First-principles data

Within r²SCAN, ordered In0.625Ga0.375P [Cm] is found to have a length of lattice vector a of 13.41 angstrom, a unit cell dimension b of 4.048 angstrom and a cell length c of 14.12 angstrom.

Within GGA-PBEsol, Mo-site vanadium in MoCu [P4/mmm] (1 in every 16 substituted) is found to have a DOS within ~0.4 eV of EF of 0.693 states/eV per atom.

A (010)-oriented surface of HgZnSSe [Pm] (slab thickness = 6.0 Å) was studied in vdW-DF2 (remark: doubtful: it includes the strain energy of another functional's geometry), where its γ_surf equals 0.3 J/m^2.

Within GW (G₀W₀@PBE), Mg3Sn5O8 [P4mm] is found to have a theoretical width of the largest electronic gap close to EF of 1.725 eV and a theoretical energy gap between occupied and unoccupied states of 1.725 eV.